A surface Al atom (bonded to 4 O, and to C of the adsorbate; 1.5 Å below the adsorbate-free surface's top heavy atom) beside reacted InMe3 (split into C2H6In (on O) and CH3 (on Al)) on non-crystalline Al2O3 carrying 7.2 OH per nm² of surface (adsorbed at an areal density of 0.90/nm²) was studied in HSE06 ΔSCF on r2SCAN+rVV10 geometries (remark: its lab check passed, but had no case like this; one small patch, and a learned potential made the glass; the surface is metastable, as it has a lower form; its calibration, in a metal, may not carry over; other products may be lower), where its BE(Al 2p3/2) relative to E_vac of the surface prior to adsorption (single-line experimental calibration) equals 79.02 eV.